Computed values

* alpha-quartz SiO2 in P3221, Ge on Si's site next to Hf on Si's site, charge -1, spin 1/2, about C1 symmetry, nucleus: O with 1 Ge at 1.79 Å and 1 Hf at 1.92 Å, 1.79 Å from the atom with the most spin: HSE (remark: a lower, rearranged state exists) principal component of A(¹⁷O) with the smallest absolute value -6.76 MHz, ¹⁷O HFC principal value A$_{ii}$ (second largest in magnitude) -6.91 MHz, principal component of A(¹⁷O) with the largest absolute value -20.6 MHz, core-polarization contribution to the ¹⁷O isotropic hyperfine coupling constant 3.06 MHz
* initially bare TiN(100), then modified (N replaced by 2 O: 11.2 per nm²), recoil ejection of TiO from the surface, kick along the outward normal to the group TiO as a whole with ligands that it shared with its neighbours, which has 4 Ti-O and 2 O-Ti bonds to the surface and whose Ti lies 0.44 Å below the highest atom, 0.71 nm² cell at 0 K: r²SCAN molecular dynamics (remark: not checked against measurements) residual outward E$_{trans}$ of escaped TiO (est., E$_{recoil}$ = 11.08 eV) 0.15 eV, residual outward E$_{trans}$ of escaped TiO (est., E$_{recoil}$ = 16.05 eV) 5.24 eV
* otherwise H-terminated Ge(001)-(2×1), reaction SiH2Cl2(g) → SiH2Cl* + Cl* (dissociative adsorption; SiH2Cl goes to the P atom and Cl to the Ge atom) at the two atoms of one dimer (bare Ge and bare P), 2.56 nm² simulation cell: transition-state theory on rev-vdW-DF2//r²SCAN+rVV10 (remark: r2SCAN+rVV10 missed its lab check on barriers) log10 of the number of barrier crossings per second per free site from the gas at 1 Torr, 300 °C -0.1, log10 of the number of barrier crossings per second per free site from the gas at 1 Torr, 400 °C 0.1, log10 of the number of barrier crossings per second per free site from the gas at 1 Torr, 500 °C 0.2, log k (base 10, s⁻¹) referenced to the adsorbed state, T = 300 °C 8.2, log k (base 10, s⁻¹) referenced to the adsorbed state, T = 400 °C 8.7, log k (base 10, s⁻¹) referenced to the adsorbed state, T = 500 °C 9.1
* (0001) surface of ruthenium with every fcc hollow occupied by one hydrogen atom, surface Ru atom (bonded to 3 H and 9 Ru, and to B of the adsorbate; 0.1 Å above the adsorbate-free surface's top heavy atom; one of 3 alike) beside intact adsorbed BH3, θ = 0.99 nm⁻²: r²SCAN+rVV10 (remark: a bond of the surface opens) smallest bond length d(Ru–H) 1.71 Å, largest bonded Ru–H distance 1.85 Å, shortest Ru–Ru bond 2.66 Å, d$_{max}$(Ru–Ru) 2.74 Å, distance from surface Ru to the bonded B atom of the adsorbate 2.29 Å
* 4H-carborundum in P6$_3$mc, P-Cl pair ($\mathrm{P_{C}}$–$\mathrm{Cl_{C}}$), lowest-energy configuration for each charge state: r²SCAN (remark: not checked against measurements) defect relaxation volume for q = 0 26.3 Å³, rate of change of formation energy with (001) in-plane biaxial tensile strain at charge 0 -689 meV/%, dE_f/dε for uniaxial stress ∥ [100] (ε > 0 in tension, q = 0, min. over orientations) -297 meV/%, strain sensitivity of the defect formation energy under [100] uniaxial tensile stress, signed maximum over orientations (q = 0) -232 meV/%
* non-crystalline In–Ga–Zn oxide with [In]:[Ga]:[Zn] = 5:1:6, O atom (bonded to 1 In, 1 Ga and 2 Zn; 3.42 Å from the defect) at an O vacancy holding one H (charge +1; as H on metal; the missing O was bonded to 4 Zn; nearest metals Zn at 1.9 Å, Zn at 1.9 Å, Zn at 1.9 Å, Zn at 2.2 Å and Ga at 3.4 Å): r²SCAN (remark: not checked against measurements; a learned potential made the glass; without the cell's charged background, about 0.2 eV higher per unit of positive charge; with the core hole its sign may differ) initial-state O 1s core-level shift (CLS) from the mean O binding energy in the defect-free film -0.17 eV, O 1s BE shift (initial state only, same atom, defective minus pristine) -0.03 eV
* missing O atom near the interface of amorphous Y$_2$O$_3$ with amorphous SiO$_2$, interface 1, depth 3.0 Å into a-SiO$_2$, 2 silicon neighbors: r²SCAN (remark: one site in one model; one charge is only metastable; the same calculation in HSE06 missed its lab check) thermodynamic transition level ε(+1/0) relative to the valence band maximum of amorphous Y$_2$O$_3$ -0.04 eV
* amorphous InGaZnO$_4$ generated with a cooling rate of 270 K/ps, In atom (neighbours O at 2.14, 2.16, 2.25 and 2.27 Å; nearest metal Ga at 3.06 Å; 2.02 Å from the defect) with the most spin in its sphere at an O vacancy with one H 3.7 Å away (charge 0; as H on metal; the missing O was bonded to 2 In and 1 Ga; the metals nearest to the vacant site are In at 2.0 Å, Zn at 2.2 Å, Zn at 2.6 Å, Zn at 2.7 Å and Ga at 2.9 Å): r²SCAN (remark: not checked against measurements; a learned potential made the glass; it may ionize in a larger cell; this method's Ga and In couplings were 30 to 70% too small in two measured radicals; the isotropic part lacks core polarization) ¹¹⁵In Fermi contact hyperfine coupling 5975 MHz, principal value of A(¹¹⁵In) with the smallest magnitude 5907 MHz, intermediate-magnitude principal value of the ¹¹⁵In hyperfine tensor 5910 MHz, largest-magnitude eigenvalue of the In-115 hyperfine matrix 6109 MHz
* amorphous InZnO_x (In/Zn = 2/1), H atom (neighbours In at 1.78 Å (which has 4 O), In at 2.00 Å (5 O); nearest O at 2.55 and 2.58 Å) at an O vacancy holding one H (charge -1; as H on metal; the missing O was bonded to 3 In; nearest metals In at 1.9 Å, In at 2.0 Å, In at 2.7 Å, Zn at 3.0 Å and Zn at 3.1 Å): HSE06 on r²SCAN geometries (remark: such values missed their lab check, which had only other elements; a learned potential made the glass; it may ionize in a larger cell; metals trap two of the electrons, and in HSE06 such forms are almost never as stable as charge +1) C_Q(²H) 0.062 MHz, quadrupolar asymmetry parameter η$_Q$ 0.28
* bare Rh(111) surface, surface Rh atom (bonded to 9 Rh, and to N and Al of the adsorbate; 0.2 Å above the adsorbate-free surface's top heavy atom; one of 3 alike) beside intact adsorbed Al(NMe2)3, θ = 1.01 nm⁻²: r²SCAN ΔSCF on r²SCAN+rVV10 geometries (remark: its lab check passed, but had no case like this) binding energy of the Rh 3d5/2 photoemission line (zero at the Fermi level, calibrated using one measured line) 307.16 eV, ΔE$_B$(Rh 3d5/2) relative to the substrate line -0.06 eV, Rh 3d5/2 XPS shift due to initial-state effects, measured from the substrate's own peak -0.26 eV, final-state component of the Rh 3d5/2 CLS (referenced to the substrate line) 0.20 eV
* interstitial O near the interface of amorphous HfO2 on amorphous In2O3, 1.4 Å into the amorphous In2O3 from interface 1, bonded to 2 In + 1 O at charge +2, bonded to 4 In at charge -2: HISS (remark: one site in one model; a metastable level in HSE06; its depth differs with its charge; the same calculation in HSE06 missed its lab check) thermodynamic transition level ε(+1/0) relative to the valence band maximum of amorphous In$_2$O$_3$ 1.41 eV
* Ni at the Σ13 (431) symmetric tilt boundary with a [$\bar{1}$11] tilt axis in bcc molybdenum, solute in place of Mo, solute density per area 0.99 nm⁻²: r²SCAN + Landauer transport (remark: this method missed its lab check on pure metals' clean boundaries; may not be converged) solute contribution to the specific grain boundary resistance 0.047 fΩ m², specific resistance 0.857 fΩ m², mean electron reflection probability 50.4 %, Landauer conductance divided by cross-sectional area 0.5879 ×10¹⁵ S/m²